Calculated properties

We ran HSE06 on a neutral B interstitial in rhombohedral TaW₇ intermetallic [R-3m] (tungsten-rich, 32 atoms/cell) (remark: doubtful: it includes the strain energy of another functional's geometry) and found that its formation energy is 1.9 eV.